First-principles data

DFT-r2SCAN predicts that the (10-10) surface plane of rhombohedral BiSn3Te4 (space group R-3m, No. 166) (6.6-Å-thick slab) has a surface energy γ of 0.24 J m⁻². HISS gives the (010) surface plane of monoclinic In2N4ScY (space group P2_1/m, No. 11) (6.6-Å-thick slab) (remark: doubtful: it includes the strain energy of another functional's geometry) a surface energy γ of 2.17 J m⁻². DFT-PBEsol gives the (10-10) surface plane of rhombohedral RuTi4 (space group R-3m, No. 166) (5.1-Å-thick slab) a surface energy γ of 2.49 J m⁻². BEEF-vdW predicts that the (10-10) surface plane of hexagonal CuMgP (space group P-62m, No. 189) (16.3-Å-thick slab) (remark: doubtful: it includes the strain energy of another functional's geometry) has a surface energy γ of 1.06 J m⁻².